| Crystal | Method | Remark | Eth (thermochemical, 0 K) [eV] |
|---|---|---|---|
| the gas-phase dissociative ionization e⁻ + Cu(OAc) → Cu + OAc⁺ (rearranged) + 2 e⁻ | ωB97M-V//ωB97X-D3(BJ) | not checked against measurements | 11.18 |
| appearance of F⁺ from gaseous TiFCl2 under electron impact (co-products: TiCl2 + 2 e⁻) | B2GP-PLYP-D3(BJ)//ωB97X-D3(BJ) | not checked against measurements | 23.40 |
| the gas-phase dissociative electron attachment e⁻ + GeH3(NCO) → GeH2(NCO) + H⁻ | B2GP-PLYP-D3(BJ)//ωB97X-D3(BJ) | not checked against measurements | 2.96 |
| gas-phase dissociative electron attachment e⁻ + AlCl2(OiPr) → AlCl2⁻ + OiPr | r2SCAN-D4//ωB97X-D3(BJ) | not checked against measurements | 2.54 |